Relaxed structures from a DFT study of a Ge vacancy near the interface of HfO2/SiO2 on Si0.75Ge0.25(001) strained to Si

They can include metastable forms and reference structures, such as a clean host or a free molecule. Learned potentials proposed many of the starting structures, and made any amorphous part.

A periodic cell (Ge43H8Hf66O260Si200, charge -1, net moment 1 μB), relaxed in HSE06:
577
Lattice="10.8885 10.8885 0 -10.8885 10.8885 0 1.0626 -0.3853 38.1647" pbc="T T T"
O -2.602 8.147 0.126
O 2.85 13.636 0.088
O -7.927 13.667 0.095
O -2.538 19.025 0.135
Si -1.404 9.245 0.219
Si 4.048 14.737 0.239
Si -1.388 20.171 0.218
Si 4.069 9.332 0.278
Si -6.917 9.499 0.302
Si 1.605 12.618 0.336
Si -6.776 14.829 0.269
Si 1.996 17.975 0.317
Si 2.038 6.946 0.366
Si -3.759 7.044 0.388
Si -3.654 17.881 0.412
Si 1.594 2.035 0.527
Si -3.378 12.684 0.516
Si 7.532 12.709 0.526
Si -1.736 14.446 0.501
Si -1.718 3.593 0.596
Si 0.244 8.068 1.486
Ge 2.818 10.899 1.526
Si 0.254 19.043 1.532
Ge 5.63 8.193 1.635
Ge -5.36 8.268 1.618
Si -2.363 10.924 1.641
Si 8.576 10.973 1.645
Ge -8.146 11.053 1.607
Si 5.671 13.642 1.623
Si -5.185 13.67 1.634
Si 3.07 16.398 1.636
Ge -2.696 5.42 1.702
Ge -2.564 16.272 1.738
Si 3.038 5.377 1.781
Ge 0.078 13.634 1.77
Ge 0.133 3.209 2.135
Si -1.092 6.698 2.903
Si 1.51 9.465 2.948
Si 4.287 12.218 2.917
Si -9.391 9.557 3.002
Ge -3.87 9.611 2.971
Ge 7.065 9.63 2.965
Si -6.61 12.325 2.961
Ge 1.563 15.095 2.994
Si -1.063 17.67 2.96
Si -4.007 4.086 3.14
Si -6.561 6.827 3.094
Si 4.37 6.775 3.061
Si -3.947 14.979 3.147
Si -1.066 1.38 3.157
Si -1.106 12.162 3.172
Si 0.188 5.077 4.041
Ge 2.84 2.966 4.166
Ge -2.47 8.104 4.313
Si 2.902 8.108 4.316
Ge 2.934 13.593 4.334
Ge -2.462 19.046 4.344
Si -7.985 8.211 4.363
Si 0.268 10.8 4.448
Si -5.291 10.941 4.362
Si 5.585 10.875 4.357
Si -2.523 13.588 4.42
Si 8.288 13.552 4.415
Si 0.206 16.385 4.435
Si -5.265 5.475 4.503
Si -10.632 10.895 4.485
Si -5.218 16.365 4.512
Si 1.54 6.568 5.481
Si 1.645 1.449 5.713
Si -1.173 4.031 5.703
Si 4.272 4.066 5.721
Si -1.134 9.459 5.731
Si 4.253 9.476 5.731
Si -3.894 12.227 5.731
Si 6.927 12.206 5.734
Si 1.566 17.741 5.741
Si -3.85 6.811 5.8
Si 9.752 9.532 5.76
Si -6.603 9.551 5.753
Si 1.59 12.22 5.778
Si -1.143 14.965 5.772
Si 4.243 14.977 5.762
Si -3.825 17.712 5.81
Ge 0.205 7.962 6.989
Si 0.206 2.702 7.107
Si -2.474 5.43 7.113
Ge 2.901 5.426 7.083
Si -5.234 8.18 7.139
Si 5.652 8.166 7.141
Ge -2.516 10.841 7.1
Si 2.96 10.878 7.129
Ge 8.337 10.87 7.118
Si -7.931 10.959 7.114
Ge -5.266 13.581 7.105
Si 0.217 13.589 7.138
Ge 5.59 13.579 7.122
Ge 2.894 16.351 7.142
Si -2.47 16.345 7.158
Ge 0.182 19.038 7.156
Ge 1.551 9.446 8.422
Si -1.151 1.348 8.485
Ge -3.888 4.086 8.497
Si 1.535 4.075 8.497
Si -1.157 6.749 8.534
Si -6.569 6.796 8.511
Si 4.296 6.778 8.483
Si -3.878 9.51 8.532
Si 6.995 9.51 8.539
Ge -9.31 9.577 8.505
Si -1.148 12.217 8.486
Ge -3.89 14.984 8.509
Si 1.538 14.967 8.527
Si -6.59 12.244 8.552
Si 4.276 12.219 8.557
Si -1.159 17.674 8.579
Si 0.15 10.808 9.826
Si 2.939 2.771 9.862
Si -5.257 5.439 9.904
Si 0.208 5.413 9.909
Si 5.614 5.44 9.9
Si -2.518 8.145 9.889
Ge 2.958 8.135 9.906
Ge -7.924 8.161 9.917
Si 8.352 8.16 9.918
Si -5.197 10.894 9.902
Si 5.683 10.89 9.911
Si 11.028 10.873 9.88
Ge -2.526 13.554 9.913
Si 2.938 13.645 9.873
Ge 8.36 13.56 9.917
Si 0.206 16.313 9.928
Si 1.548 1.374 11.097
Si 1.543 12.217 11.066
Si -3.9 6.799 11.238
Si 6.969 6.799 11.243
Si 4.362 9.524 11.248
Si -1.185 4.087 11.251
Si 4.298 4.088 11.32
Si 1.559 6.775 11.29
Si -6.512 9.535 11.256
Si -1.193 9.506 11.303
Si 9.691 9.522 11.32
Si -1.188 14.97 11.252
Si 4.306 14.972 11.319
Si 1.565 17.677 11.296
Si -3.887 12.206 11.366
Si 6.999 12.207 11.367
Ge 0.169 2.633 12.518
Ge -7.936 10.969 12.473
Ge 2.949 10.959 12.472
Ge 0.165 13.491 12.492
Si 0.203 8.148 12.645
Si 0.201 19.044 12.65
Ge -2.561 5.449 12.656
Si 2.973 5.51 12.675
Ge -5.2 8.157 12.712
Ge 5.677 8.159 12.716
Si -5.235 13.596 12.727
Si 5.656 13.596 12.732
Ge -2.569 16.334 12.653
Si 2.978 16.397 12.67
Si -2.55 10.829 12.758
Si 8.335 10.839 12.772
Si -9.25 9.568 13.843
Si 1.635 9.562 13.843
Ge 1.559 14.92 13.829
Ge 1.561 4.051 13.859
Si -1.155 6.824 14.042
Si -6.609 12.199 14.04
Si -1.127 12.171 14.03
Si 4.277 12.194 14.035
Si 9.764 12.182 14.039
Si -1.157 17.708 14.038
Si -3.915 14.966 14.126
Si 6.977 14.969 14.126
Si 4.23 6.889 14.162
Si 4.235 17.776 14.159
Ge -3.852 9.489 14.31
Ge 7.032 9.491 14.314
Si 2.635 2.478 15.209
Si 0.013 5.185 15.197
Si 2.63 13.362 15.2
Si 0.013 16.057 15.174
Si 0.546 0.154 15.268
Si -2.189 2.944 15.292
Si -7.633 8.753 15.318
Si 3.251 8.751 15.321
Si 0.542 11.037 15.266
Si -2.193 13.823 15.284
Si -5.045 5.735 15.426
Si 5.841 5.735 15.426
Si -5.832 10.397 15.35
Si 5.051 10.396 15.353
Si -2.636 7.803 15.606
Si 8.253 7.801 15.605
O 1.561 1.354 15.71
O 1.556 12.24 15.704
O -1.087 14.955 15.749
O -1.088 4.079 15.762
O -3.822 6.721 15.87
O 7.066 6.719 15.87
H 0.764 5.794 16.314
H 0.778 16.655 16.289
O 3.053 3.265 16.566
O -2.727 13.068 16.635
O 8.161 13.075 16.64
O 3.046 14.157 16.555
O 0.304 10.229 16.68
O 0.307 21.119 16.68
O 2.481 8.645 16.803
H -5.587 10.82 16.759
H 5.291 10.827 16.76
O 2.485 19.534 16.799
O 5.133 5.375 16.853
O 5.136 16.261 16.852
O -1.99 8.045 17.106
O -1.987 18.932 17.104
Si 1.279 9.353 17.653
Si 1.284 20.243 17.651
Si 2.587 3.363 18.107
Si -3.025 13.585 18.136
Si 7.866 13.587 18.142
Si 2.586 14.249 18.098
O -4.417 14.406 18.054
O 6.475 14.411 18.066
O 1.071 3.973 18.229
O -0.846 5.901 18.17
O 1.07 14.857 18.226
O -0.836 16.791 18.161
Si 5.317 4.626 18.26
Si -1.096 7.49 18.347
Si 5.317 15.516 18.262
Si -1.09 18.378 18.344
O 0.335 8.241 18.353
O 0.339 19.132 18.351
O -1.66 3.458 18.625
O -1.664 14.351 18.615
O 2.66 12.779 18.738
O 3.827 4.198 18.767
Si -0.385 4.475 18.801
O -8.929 10.256 18.816
O 1.952 10.254 18.82
O -8.229 12.785 18.753
O 3.825 15.082 18.76
Si -0.386 15.363 18.794
O -3.406 12.37 19.108
O 7.483 12.367 19.108
O 5.942 5.546 19.442
O -4.956 5.551 19.444
Si -8.84 11.627 19.675
Si 2.047 11.63 19.67
O -1.862 7.745 19.785
O -1.854 18.63 19.783
O 0.543 12.131 20.047
O 0.542 1.235 20.05
O -4.237 10.072 20.138
O 6.652 10.071 20.136
O -0.18 4.696 20.377
Si -3.367 11.431 20.408
Si 7.52 11.43 20.408
O -0.184 15.582 20.371
O -1.78 11.13 20.63
O 9.107 11.127 20.635
Si -4.52 5.179 20.96
O -7.983 11.454 21.028
O 2.907 11.459 21.023
Si -4.519 16.063 20.96
Si -0.511 1.014 21.227
O -3.08 4.527 21.25
Si -0.51 11.905 21.223
O -3.079 15.412 21.253
Si -1.697 7.977 21.382
Si -1.693 18.864 21.381
Hf -4.903 8.791 21.46
Hf 5.988 8.787 21.456
O -5.626 15.046 21.6
O 5.263 15.049 21.602
O 6.361 6.648 21.66
O -4.527 6.651 21.661
O 3.235 5.759 21.839
O -0.541 8.936 21.787
O -3.841 12.101 21.791
O 7.046 12.103 21.789
O 3.234 16.649 21.842
O -0.54 19.823 21.792
Hf -1.187 4.452 21.988
O -6.746 8.227 22.045
O 4.144 8.226 22.046
Hf -1.185 15.341 21.985
O -0.864 2.401 22.065
O -0.865 13.29 22.064
O -1.582 6.563 22.228
O -3.046 8.546 22.195
O 7.843 8.542 22.191
O -1.581 17.45 22.226
O 2.841 3.147 22.337
O 1.549 7.704 22.321
O 2.839 14.037 22.336
O 1.549 18.594 22.326
Si 3.874 4.369 22.363
Si 3.873 15.258 22.363
O 0.146 0.271 22.51
Si 3.009 7.189 22.541
O 0.151 11.161 22.503
Si 3.009 18.079 22.543
O 5.416 10.247 22.741
O -5.483 10.254 22.742
Hf -7.766 11.923 22.935
Hf 3.117 11.924 22.932
O 0.375 4.797 23.317
Hf 0.691 9.232 23.299
O 0.374 15.687 23.315
Hf 0.691 20.122 23.305
O 2.588 9.958 23.448
Hf -3.322 6.628 23.486
O -8.299 9.96 23.456
Hf -3.322 17.513 23.484
Hf -4.323 11.738 23.684
Hf 6.568 11.736 23.682
O -6.014 12.819 23.741
O 4.875 12.816 23.731
O 1.577 1.818 23.89
O 1.573 12.708 23.887
O 3.828 4.6 24.017
O -4.429 5.008 23.998
O 3.829 15.486 24.018
O -4.431 15.892 23.995
Hf -0.46 1.54 24.124
O -2.046 4.86 24.111
Hf -0.463 12.43 24.118
O -2.047 15.749 24.112
O 3.341 7.212 24.212
O -5.017 7.605 24.21
O 5.872 7.602 24.21
O -2.496 12.869 24.168
O 8.397 12.867 24.168
O 3.342 18.1 24.214
Hf 1.833 3.829 24.346
Hf -6.451 9.196 24.301
Hf 4.437 9.193 24.292
Hf 1.83 14.717 24.346
O 0.56 7.826 24.829
O 0.561 18.717 24.835
Hf -0.477 6.029 24.896
O -2.177 7.431 24.949
O -0.261 10.611 24.903
O 10.637 10.613 24.914
Hf -0.478 16.919 24.896
O -2.176 18.321 24.945
O -4.674 10.156 25.057
O 6.209 10.156 25.06
Hf 5.033 5.915 25.162
O -7.182 11.215 25.248
O 3.7 11.218 25.235
Hf -3.403 14.494 25.187
Hf 7.486 14.493 25.187
Hf 5.031 16.805 25.161
O 0.108 3.059 25.432
O 0.104 13.947 25.429
O 1.364 5.483 25.62
O 1.363 16.371 25.62
O -4.327 12.565 25.693
O 6.56 12.568 25.685
Hf -6.365 13.07 25.883
Hf 4.523 13.074 25.866
O 2.702 3.006 26.063
O 2.701 13.893 26.06
O -5.318 14.893 26.104
O 5.571 14.895 26.102
Hf 2.146 7.314 26.179
O -7.191 8.77 26.197
O 3.699 8.773 26.191
Hf 2.145 18.202 26.182
O -4.208 6.276 26.507
O 6.687 6.263 26.501
O 3.742 6.025 26.677
O -2.289 9.757 26.692
O 8.599 9.767 26.688
O 3.741 16.911 26.676
O -1.112 5.997 26.774
O -1.112 16.883 26.772
Hf 8.292 7.575 26.949
Hf 6.815 10.641 26.922
Hf -4.065 10.65 26.919
O 1.453 0.77 27.043
Hf -2.595 7.575 26.954
O 1.273 9.119 27.039
Hf -0.369 10.425 26.961
Hf 10.518 10.423 26.971
O 1.446 11.659 27.026
O 1.276 20.009 27.048
O -2.915 3.757 27.08
Hf -7.874 10.465 27.094
Hf 3.01 10.469 27.079
O -2.917 14.638 27.082
O -0.963 1.452 27.222
O -0.974 12.339 27.216
Hf 0.931 2.707 27.335
Hf 0.927 13.598 27.336
O -6.21 11.788 27.528
O 4.682 11.792 27.51
O -4.416 8.849 27.741
O 6.496 8.822 27.73
Hf -4.385 4.927 28.076
Hf -4.389 15.799 28.075
O 1.933 6.899 28.232
O -0.919 7.931 28.19
O 1.933 17.788 28.235
O -0.918 18.825 28.181
O 7.251 12.03 28.344
O -0.51 3.91 28.372
O -3.646 12.023 28.362
O -0.515 14.801 28.367
O 2.23 3.785 28.494
O 2.234 14.675 28.487
Hf -2.03 13.383 28.554
Hf 8.863 13.386 28.552
Hf 3.372 5.466 28.666
O -2.866 6.174 28.716
O -5.993 14.567 28.653
O 4.901 14.583 28.65
Hf 3.375 16.359 28.666
O -2.869 17.06 28.713
Hf -0.934 5.856 28.921
Hf -0.937 16.748 28.918
O -5.684 6.417 29.019
O 5.211 6.397 29.015
O 2.769 9.714 29.04
O -0.272 10.325 29.038
Hf 0.828 8.508 29.146
O -8.112 9.716 29.055
O 10.618 10.326 29.053
Hf 0.833 19.402 29.149
Hf -5.314 12.753 29.399
Hf 5.588 12.773 29.37
O 0.917 12.757 29.523
O 0.921 1.865 29.555
Hf 5.763 8.334 29.566
Hf -5.159 8.367 29.571
O -3.601 14.351 29.585
O 7.293 14.355 29.577
O 5.399 10.487 29.812
O -5.519 10.513 29.863
O -7.19 12.399 30.095
O 3.724 12.398 30.061
O 0.176 6.934 30.278
O 0.169 17.836 30.279
Hf 2.346 2.989 30.387
O -1.623 12.759 30.436
O 9.26 12.759 30.438
Hf 2.351 13.861 30.372
O 2.879 5.118 30.545
O -3.534 8.237 30.53
O 7.377 8.223 30.544
O 2.881 15.998 30.544
Hf -7.33 10.381 30.739
Hf 3.606 10.364 30.693
Hf 0 11.373 30.751
Hf 10.89 11.376 30.771
O -1.347 4.65 30.927
O -1.344 15.541 30.916
O 0.902 9.358 31.049
O -6.501 8.508 31.09
O 4.413 8.486 31.07
O 0.936 20.254 31.057
O -5.048 13.379 31.433
O 5.854 13.374 31.408
Hf -2.966 14.132 31.574
Hf 7.926 14.129 31.571
O 1.057 3.697 31.846
O 1.942 11.733 31.762
O 1.063 14.573 31.833
O 1.916 0.851 31.856
Si -0.312 4.504 32.15
Si -3.183 8.418 32.095
Si 7.716 8.414 32.11
Si -0.305 15.385 32.133
O 3.51 3.403 32.231
O -3.836 4.926 32.221
O 3.515 14.279 32.222
O -3.821 15.816 32.245
O -1.722 7.857 32.342
Hf 0.269 7.87 32.317
Hf 0.281 18.757 32.317
O 2.398 7.22 32.44
O -1.011 10.982 32.443
O 2.398 18.106 32.44
O -1.709 18.749 32.358
O -3.426 9.958 32.487
O 7.462 9.956 32.494
O 9.872 10.981 32.453
Hf 2.514 5.195 32.641
Hf 2.523 16.079 32.632
Si -6.07 13.495 32.708
Si 4.829 13.483 32.678
O 0.346 5.822 32.79
O -3.07 12.596 32.797
O 7.816 12.597 32.803
O 0.356 16.702 32.776
O -4.388 7.596 32.906
O 6.514 7.593 32.924
O 3.208 9.839 32.868
O -7.688 9.853 32.931
O 4.246 12.003 33.031
O 4.735 5.961 33.111
Si -2.478 11.137 33.098
Si 8.406 11.137 33.106
O -6.662 12.026 33.09
O 4.726 16.847 33.105
Si -4.514 5.945 33.238
Hf -6.836 7.965 33.153
Hf 4.052 7.954 33.156
Si -8.165 11.374 33.25
Si 2.738 11.361 33.153
O -1.12 14.476 33.236
O -1.125 3.603 33.258
Si 6.383 5.944 33.261
O -5.47 14.214 34.037
O 5.432 14.188 34.014
O 0.31 8.709 34.106
O 0.307 19.611 34.101
O 1.913 11.67 34.464
O 1.956 0.792 34.612
O 2.448 5.199 34.592
O -3.691 5.845 34.635
O 2.448 16.088 34.589
O -2.63 10.958 34.716
O 8.263 10.955 34.725
O -3.687 16.733 34.663
Si -0.907 3.443 34.923
Si -0.902 14.318 34.899
O 3.434 7.59 35.007
O 3.424 18.493 34.998
O 0.626 13.77 35.228
O 0.62 2.909 35.255
O -1.612 7.458 35.392
O -2.088 13.384 35.426
O 8.796 13.386 35.431
O -1.247 15.796 35.43
O -1.616 18.353 35.399
O -1.277 4.91 35.471
Si -0.117 8.123 35.541
O 3.488 13.409 35.484
Si 5.112 13.667 35.545
Si -0.124 19.027 35.535
O 3.494 2.564 35.553
Si -2.413 6.072 35.623
Si 2.459 6.428 35.644
Si 1.955 12.838 35.599
Si -5.767 13.702 35.581
Si -2.389 16.949 35.627
Si 2.445 17.334 35.617
Si 1.957 2.017 35.71
Si -3.083 12.13 35.734
Si 7.813 12.127 35.742
O 6.2 12.446 35.674
O -4.689 12.465 35.674
O 0.953 6.968 35.896
O 0.937 17.861 35.875
O -0.065 9.188 36.788
O -5.394 14.704 36.804
O 5.438 14.658 36.795
O -0.052 20.095 36.782
O 1.867 12.135 37.048
O 2.85 5.813 37.095
O -3.087 6.044 37.092
O 2.846 16.773 37.086
O -2.999 16.88 37.121
O 1.804 1.516 37.25
H 5.735 9.506 37.203
O -2.765 11.662 37.231
O 8.137 11.679 37.243
H -5.207 9.682 37.255
H -0.178 14.489 37.344
H -0.133 3.615 37.44
O 4.043 7.809 38.034
O -6.913 7.962 37.995
